Simulation summary

Q: What does PBE+D3(BJ) give for Si substituting for Sb in Ga2AsSb [P3m1] (1 in 9) (remark: doubtful: it includes the strain energy of another functional's geometry)?
A: The substitution energy is 0.52 eV.

Task: estimate the DFT (PBEsol) result for a copper atom occupying a platinum lattice site in Mo₆IrPt [Pm3̄] (1 in every 4 substituted).
Answer: substitution energy 0.87 eV

Task: estimate the DFT-LDA result for a tin atom occupying a phosphorus lattice site (5-fold site) in AgP₂ [P2₁/c] (1 in every 16 substituted) (remark: doubtful: it includes the strain energy of another functional's geometry).
Answer: substitution energy 0.78 eV

Q: What does r2SCAN+D3(BJ) give for a tellurium atom occupying an arsenic lattice site in wurtzite AlAs (1 in every 18 substituted) (remark: doubtful: it includes the strain energy of another functional's geometry)?
A: The substitution energy is 1.59 eV.

Q: What does PBE+D3(BJ) give for a phosphorus atom occupying a selenium lattice site (next to 3 Nb) in NbWS₂Se₂ [P3m1] (1 in every 8 substituted)?
A: The substitution energy is 1.55 eV.

Q: What does optB88-vdW give for a tellurium atom occupying an arsenic lattice site (site 6 of 6) in In₃Ga₂AlAs₆ [P3m1] (1 in every 18 substituted) (remark: doubtful: it includes the strain energy of another functional's geometry)?
A: The substitution energy is 0.52 eV.

Q: What does PET-OMat-S (machine-learned potential) give for an aluminum atom occupying a germanium lattice site (site 2 of 6) in ordered Ge₀.₇₅Si₀.₂₅ [P3m1] (1 in every 24 substituted)?
A: The substitution energy is 0.40 eV.

Q: What does DFT (PBE) give for an aluminum atom occupying a silicon lattice site (site 3 of 6) in Si₆CGe₅ [Cm] (1 in every 18 substituted) (remark: doubtful: it includes the strain energy of another functional's geometry)?
A: The substitution energy is 0.26 eV.

Task: estimate the DFT (PBE) result for a carbon atom occupying a nitrogen lattice site (next to 3 Al and 1 Sc) in YScAl₄N₆ [Cm] (1 in every 18 substituted).
Answer: substitution energy 4.25 eV

Task: estimate the r2SCAN meta-GGA result for an antimony atom occupying a silicon lattice site in TiSi [Cmmm] (1 in every 16 substituted).
Answer: substitution energy 0.95 eV

Q: What does PET-OMat-S (machine-learned potential) give for Ni substituting for Rh in Li4RhH4 [I4/m] (1 in 4)?
A: The substitution energy is 1.10 eV.

Task: estimate the r2SCAN meta-GGA result for an aluminum atom occupying a scandium lattice site in InScGa₂O₆ [R3] (1 in every 4 substituted).
Answer: substitution energy 1.69 eV

Task: estimate the PBE+D3(BJ) result for a sulfur atom occupying an arsenic lattice site (site 1 of 2) in Al₃P₂As [P1] (1 in every 4 substituted) (remark: doubtful: it includes the strain energy of another functional's geometry).
Answer: substitution energy -0.27 eV

Task: estimate the WC result for Bi substituting for Si (11-fold site) in Fe3Al2Si3 [P-1] (1 in 12) (remark: doubtful: it includes the strain energy of another functional's geometry).
Answer: substitution energy 4.04 eV

Q: What does MACE-MPA-0 (machine-learned potential) give for a lead atom occupying an antimony lattice site in Ba₂AgSb [Fm3̄m] (1 in every 8 substituted)?
A: The substitution energy is 0.96 eV.

Task: estimate the DFT (PBEsol) result for a phosphorus atom occupying a nitrogen lattice site (site 2 of 2) in ScAl₅N₆ [C2/m] (1 in every 18 substituted).
Answer: substitution energy 5.36 eV

Task: estimate the DFT (PBEsol) result for a germanium atom occupying an aluminum lattice site (11-fold site) in Ti₂NbAl₃ [P3̄m1] (1 in every 18 substituted).
Answer: substitution energy -0.43 eV

Q: What does MACE-MPA-0 (machine-learned potential) give for an aluminum atom occupying a tin lattice site in Rh₂Sn [Pnma] (1 in every 8 substituted)?
A: The substitution energy is -0.72 eV.

Q: What does r2SCAN+rVV10 give for a gallium atom occupying a germanium lattice site in ordered TiSi₀.₇₅Ge₀.₂₅ [Fmmm] (1 in every 4 substituted) (remark: doubtful: it includes the strain energy of another functional's geometry)?
A: The substitution energy is -0.09 eV.

Task: estimate the r2SCAN+D3(BJ) result for an arsenic atom occupying a sulfur lattice site (site 1 of 4) in TaMo₃S₈ [P6̄m2] (1 in every 24 substituted).
Answer: substitution energy 2.53 eV

Q: What does DFT (PBE) give for a tellurium atom occupying a sulfur lattice site (next to 3 Mo) in ordered W₀.₅Mo₀.₅SSe [P3m1] (1 in every 8 substituted) (remark: doubtful: it includes the strain energy of another functional's geometry)?
A: The substitution energy is 0.88 eV.

Task: estimate the PET-OMat-S (machine-learned potential) result for a silicon atom occupying an antimony lattice site (next to 1 Cu and 3 Mg) in SrMgCuSb₂ [P3m1] (1 in every 12 substituted).
Answer: substitution energy 1.33 eV

Task: estimate the DFT (PBE) result for a scandium atom occupying a tantalum lattice site in Hf₂TaWC₃ [R3m] (1 in every 4 substituted).
Answer: substitution energy -0.08 eV

Q: What does MACE-MPA-0 (machine-learned potential) give for a phosphorus atom occupying an oxygen lattice site in t-ZrO₂ (1 in every 16 substituted)?
A: The substitution energy is 7.59 eV.